First-principles data

InGa4Sb5 (Imm2, orthorhombic); GW (G0W0 from r2SCAN); calculated VBM–CBM gap: 0.81 eV
La2Yb2Se5S (Cm, monoclinic); HSE06 hybrid DFT (remark: 4f levels left out); calculated VBM–CBM gap: 1.21 eV
Cu2CdGeSSe3 (Cm, monoclinic), (010) surface plane, 16.0-Å-thick slab; DFT (PBEsol); calculated VBM–CBM gap: 0.49 eV
gamma-TeO2; HISS; calculated VBM–CBM gap: 4.85 eV [observed: TeO2 (amorphous): optical gap = 3.79 eV (UV optical absorption)]
Hf2TiGe2 (P4/mbm), (101) surface, 9.8 Å film; r2SCAN meta-GGA; calculated VBM–CBM gap: 0.00 eV
Fe2Rh6B (Fm-3m, cubic); HSE06 hybrid DFT; calculated VBM–CBM gap: 0.00 eV
MnPdP (P4/nmm); HSE12s; calculated VBM–CBM gap: 0.00 eV
HfSc5Ru8In2 (P2/m); DFT (PBEsol); calculated VBM–CBM gap: 0.00 eV
Hf2ZrIn3, (010) slab, thickness ≈ 13 Å, indexed as {110} in the underlying tetragonal cell, Sn substituted for the outermost In; rMS-RPBEl; calculated VBM–CBM gap: 0.00 eV
CoNi4Al5 (C2/m); HSEsol; calculated VBM–CBM gap: 0.00 eV
L12 Pd3Ag, (111) surface plane, 4.5-Å-thick slab; r2SCAN+SOC; calculated VBM–CBM gap: 0.00 eV
Co8Al (I4/mmm), (110) surface, 10.5 Å film; HSE06 hybrid DFT; calculated VBM–CBM gap: 0.00 eV